As replacing Ga near the interface of Al2O3 on As-terminated In0.5Ga0.5As(001), interface 2 (lower, As-terminated In0.5Ga0.5As (001) vs Al2O3), 5.4 Å into In0.5Ga0.5As, site with 4 As bonds
functional: DFT-HSE06
remark: one site in one model; this method missed its lab check
one third of the trace of the 75As hyperfine tensor A, atom with the most spin, charge state -1: 19.1 MHz

H_i near the Al2O3/GaAs(001) interface with As termination, 8.8 Å into the GaAs from interface 1, the upper As-terminated (001) face of GaAs against Al2O3, bonded to 1 As + 1 Ga at charge +1, bonded to 1 Ga at charge -1
functional: DFT-HSE06
remark: one site in one model; this method missed its lab check
one third of the trace of the 75As hyperfine tensor A, atom with the most spin, charge state 0: 314.0 MHz